DFT results

compound  space group  case  method  remark  result
Mo3Ir  Pm-3n, no. 223  rhodium-on-iridium substitution, 1 of 8 replaced  MACE-MPA-0 (machine-learned potential)  -  ΔE_sub 0.34 eV
LaYCu2O2Te2  P4mm  Sb substituting for Te (site 2 of 2), 1 in 8  DFT-HSE06  -  calculated largest energy gap near the Fermi level 1.613 eV; calculated HOMO-LUMO gap 0.000 eV
SrGaSiH  P3m1  Sn substituting for Ga, 1 in 9  DFT (LDA)  doubtful: it includes the strain energy of another functional's geometry  ΔE_sub 1.08 eV
Nb2Pd9In  P4/mmm, no. 123  cadmium-on-palladium substitution (site 4 of 4), 1 of 18 replaced  BLYP  doubtful: it includes the strain energy of another functional's geometry  ΔE_sub 0.91 eV
IrCoGe4  P4/mmm  -  DFT (LDA)  -  density of states within about 0.2 eV of the Fermi energy 0.414 states/eV per atom
LaRhAl4Si2  P4/mmm, no. 123  indium-on-aluminum substitution, 1 of 16 replaced  SOGGA11  -  density of states within about 0.4 eV of the Fermi energy 0.316 states/eV per atom
cubic CsYbBr3  Pm-3m  I substituting for Br, 1 in 24  DFT-r2SCAN  -  ΔE_sub 0.73 eV
NaLi2LaBi2  C2/m, no. 12  neutral missing sodium atom, 24 atoms/cell  r2SCAN+rVV10  -  calculated largest energy gap near the Fermi level 0.597 eV; calculated HOMO-LUMO gap 0.000 eV
HfRh2Ga  I4/mmm, no. 139  neutral missing hafnium atom, 32-atom supercell, elemental reference states  DFT (LDA)  doubtful: it includes the strain energy of another functional's geometry  E_form 4.22 eV
Be2BO3F  R-3c, no. 167  -  DFT (LDA)  -  calculated largest energy gap near the Fermi level 6.454 eV; calculated HOMO-LUMO gap 6.454 eV
Ru2Al3  I4/mmm, no. 139  cobalt-on-ruthenium substitution, 1 of 10 replaced  DFT-r2SCAN  -  ΔE_sub 0.76 eV
Y3Sb2Te  P-3m1  -  PET-OMat-S (machine-learned potential)  without LO-TO splitting  highest optical phonon frequency at Γ 172 1/cm
Zr3Pt2PdZn3 (10-10)  P-62m, no. 189  slab thickness = 6.2 Å  DFT-HSE06  -  electron work function 3.82 eV
RbNaPtF6  P312, no. 149  neutral hydrogen in an interstitial position, 27 atoms/cell  rev-vdW-DF2  -  cell spin magnetic moment 1 μ_B; maximum site-projected spin moment 0.607 μ_B
Sr3CaPd4P4  Pmm2  -  MACE-MPA-0 (machine-learned potential)  -  atomic volume 21.7 A^3/atom
ScCoP  Pnma  (010) surface, 9.3 Å film  DFT-PBEsol  -  surface energy γ 2.30 J/m2
ScIBr  P21/m, no. 11  two-dimensional structure, 1 monolayer  mBEEF  doubtful: it includes the strain energy of another functional's geometry  formation energy -1.49 eV/atom
half-Heusler MgNiSb  -  indium-on-magnesium substitution, 1 of 8 replaced  PBEsol+DMFT  -  maximum dynamically screened moment of a d shell in the paramagnetic state 0.046 μ_B; largest instantaneous d-shell magnetic moment 0.913 μ_B
HfPd5Al  P4/mmm  neutral Hf-on-Al antisite, 56-atom cell  DFT-r2SCAN  -  mean radial shift ⟨Δr⟩ of the defect's first neighbours (negative if inward) 0.073 Å; max. displacement of host atoms 0.077 Å
Ge2SnF8  C2/m, no. 12  -  DFT (LDA)  -  calculated minimum direct energy gap 3.298 eV
ScCu5Ga7  C2, no. 5  -  DFT-r2SCAN  -  density of states within about 0.4 eV of the Fermi energy 0.251 states/eV per atom
Mg2Pt4Pd2B  I4/mmm  (101) surface, 13.9 Å film  DFT-HSE06  doubtful: it includes the strain energy of another functional's geometry  surface energy γ 1.70 J/m2
Mg2Au3Ag2Hg2  Cm, no. 8  -  DFT-PBEsol  -  mean nearest-neighbour (NN) distance of silver for a coordination number of 12 2.933 Å; mean nearest-neighbour (NN) distance of mercury for a coordination number of 12 2.938 Å
ZrBrCl  R3m  sheet, 4 layers  N12-SX  doubtful  electron affinity 3.90 eV